Computed values

compound, space group, method, absorption cross section per unit volume of a small sphere in water from 400 to 700 nm [μm²/μm³], absorption cross section per unit volume of a small sphere in water from 700 to 1350 nm [μm²/μm³]
ordered Ta0.5Nb2.5Rh, "P-4m2, no. 115", DFT-r2SCAN, 9.2, 2.7
ScPt6Al, "P4/mmm, no. 123", DFT-r2SCAN, 9.1, 4.2
ZrIr4Ga3, "P4/mmm, no. 123", DFT-r2SCAN, 11, 5.5
Ag4Au4In, I4/mmm, DFT-r2SCAN, 34, 1.0
Ir2Zn3Ga, "C2/c, no. 15", DFT-r2SCAN, 23, 7.3
Ca3Pd2Ag, "P4/mmm, no. 123", DFT-r2SCAN, 42, 3.3
Ba3Cu4P4, P-3m1, DFT-r2SCAN, 16, 9.0
ScMg5Pt6, "Cmmm, no. 65", DFT-r2SCAN, 19, 3.9
BiIn2SnSe4, "P2/m, no. 10", r2SCAN+rVV10, 13, 3.8
Ca3Mg7Zn2, "R-3m, no. 166", DFT-r2SCAN, 23, 2.6
LaGa3Ge, "Cmcm, no. 63", DFT-r2SCAN, 9.6, 3.7
Mg6Ir, Cmcm, DFT-r2SCAN, 16, 3.9
Rh3PdB2, "Pm, no. 6", DFT-r2SCAN, 19, 4.8
Y3NiIr, "C2/m, no. 12", DFT-r2SCAN, 17, 6.0
Au2In2Sn, "Cmcm, no. 63", DFT-r2SCAN, 11, 3.6
Hf5MoN6, "C2/m, no. 12", DFT-r2SCAN, 20, 3.4
BaMgAu2Ga, I-4m2, DFT-r2SCAN, 25, 4.6
PdCuGa6, "C2/m, no. 12", DFT-r2SCAN, 9.6, 3.2
Y2MgZn4Ga3, "P-4m2, no. 115", DFT-r2SCAN, 13, 5.8
Y3Rh2IrSn3, "P-62m, no. 189", DFT-r2SCAN, 14, 6.4
Ga7Al5, C2/m, DFT-r2SCAN, 1.4, 0.37
Mo2CrB2, "Immm, no. 71", DFT-r2SCAN, 12, 4.3
Mg6RhIr, "Pmm2, no. 25", DFT-r2SCAN, 19, 5.4
CuAl, P212121, DFT-r2SCAN, 7.9, 2.2